formula, space group, system, functional, result
BaO8Se2Tl2, R-3m, -, HSE06, elastic constant C33 33.51 GPa; elastic constant C44 8.49 GPa; Poisson's ratio (Hill average) 0.414
Ag3Nb2Ru, P63/mmc, -, HSE06, elastic constant C33 224.4 GPa; elastic constant C44 36.63 GPa; Poisson's ratio (Hill average) 0.420; longitudinal speed of sound in a polycrystal 4.475 km/s; transverse speed of sound in a polycrystal 1.662 km/s; elastic Debye temperature 217.8 K
Y2Pt3PdGa2, P3m1, -, r2SCAN, elastic constant C33 184.9 GPa; elastic constant C44 49.08 GPa; Poisson's ratio (Hill average) 0.349; longitudinal speed of sound in a polycrystal 4.158 km/s; transverse speed of sound in a polycrystal 2.005 km/s; elastic Debye temperature 253.0 K
Sc3Ag2, I4/mmm, -, HSE06, elastic constant C33 115.2 GPa; elastic constant C44 45.45 GPa; Poisson's ratio (Hill average) 0.274; longitudinal speed of sound in a polycrystal 4.785 km/s; transverse speed of sound in a polycrystal 2.671 km/s; elastic Debye temperature 318.6 K
Al2S4Sr, I422, -, HSE06, elastic constant C33 126.3 GPa; elastic constant C44 23.83 GPa; Poisson's ratio (Hill average) 0.240; longitudinal speed of sound in a polycrystal 5.039 km/s; transverse speed of sound in a polycrystal 2.945 km/s; elastic Debye temperature 338.8 K
AlNb4Sn, I422, -, r2SCAN, elastic constant C33 246.1 GPa; elastic constant C44 74.92 GPa; Poisson's ratio (Hill average) 0.319; longitudinal speed of sound in a polycrystal 5.654 km/s; transverse speed of sound in a polycrystal 2.914 km/s; elastic Debye temperature 366.9 K
Ag2BeGeS4, I-42m, with the lattice vectors of BeAg2SnS4, r2SCAN, elastic constant C33 88.90 GPa; elastic constant C44 31.20 GPa; Poisson's ratio (Hill average) 0.289; longitudinal speed of sound in a polycrystal 4.550 km/s; transverse speed of sound in a polycrystal 2.480 km/s; elastic Debye temperature 297.9 K
FOSc, R-3m, -, r2SCAN, elastic constant C33 197.6 GPa; elastic constant C44 110.2 GPa; Poisson's ratio (Hill average) 0.317; longitudinal speed of sound in a polycrystal 7.944 km/s; transverse speed of sound in a polycrystal 4.114 km/s; elastic Debye temperature 620.0 K
In2IrMg4Ni, P-6m2, with the lattice vectors of Mg4IrPtIn2, HSE06, elastic constant C33 110.7 GPa; elastic constant C44 22.15 GPa; Poisson's ratio (Hill average) 0.335; longitudinal speed of sound in a polycrystal 4.155 km/s; transverse speed of sound in a polycrystal 2.072 km/s; elastic Debye temperature 257.4 K
CsRbLa2O4, P-6m2, -, r2SCAN, elastic constant C33 106.6 GPa; elastic constant C44 18.22 GPa; Poisson's ratio (Hill average) 0.301; longitudinal speed of sound in a polycrystal 4.489 km/s; transverse speed of sound in a polycrystal 2.397 km/s; elastic Debye temperature 291.6 K
BaLaTi2N5, P4/mmm, on the lattice of BaLaTi2O5, PBEsol, elastic constant C33 259.7 GPa; elastic constant C44 90.78 GPa; Poisson's ratio (Hill average) 0.308; longitudinal speed of sound in a polycrystal 6.998 km/s; transverse speed of sound in a polycrystal 3.685 km/s; elastic Debye temperature 519.3 K
NOZr6, R-3, -, r2SCAN, elastic constant C33 224.9 GPa; elastic constant C44 79.93 GPa; Poisson's ratio (Hill average) 0.292; longitudinal speed of sound in a polycrystal 5.878 km/s; transverse speed of sound in a polycrystal 3.185 km/s; elastic Debye temperature 402.8 K
Ta4W5, I4/mmm, -, PBEsol, elastic constant C33 439.5 GPa; elastic constant C44 91.08 GPa; Poisson's ratio (Hill average) 0.335; longitudinal speed of sound in a polycrystal 4.656 km/s; transverse speed of sound in a polycrystal 2.320 km/s; elastic Debye temperature 304.9 K
Cu8Li, I4/mmm, -, r2SCAN, elastic constant C33 171.6 GPa; elastic constant C44 77.13 GPa; Poisson's ratio (Hill average) 0.334; longitudinal speed of sound in a polycrystal 4.944 km/s; transverse speed of sound in a polycrystal 2.469 km/s; elastic Debye temperature 365.6 K
AuPSr2, R3m, with the lattice vectors of Ba2AuP, LC-ωPBE+SOC, elastic constant C33 25.48 GPa; elastic constant C44 1.14 GPa; Poisson's ratio (Hill average) 0.324
B6MgTa2, P6/mmm, -, PBEsol, elastic constant C33 483.4 GPa; elastic constant C44 242.1 GPa; Poisson's ratio (Hill average) 0.151; longitudinal speed of sound in a polycrystal 7.995 km/s; transverse speed of sound in a polycrystal 5.125 km/s; elastic Debye temperature 805.6 K